Calculated properties

Calculations on B31 nickel monosilicide (1 0 0) (t<sub>film</sub> = 7.8 Å) with PBE yield an electronic density of states near the Fermi level (within about 0.2 eV) of 0.561 states/eV per atom.
With LDA, we obtain for a (10-10) film of tantalum hemicarbide (approximately 8 Å thick, with W on the outermost Ta sites) an electronic density of states near the Fermi level (within about 0.2 eV) of 0.663 states/eV per atom.